Ga6P2As3Sb (Cm), (010) surface, 6.0 Å film
functional: HSE06 hybrid DFT
conduction band minimum below the vacuum level: 4.30 eV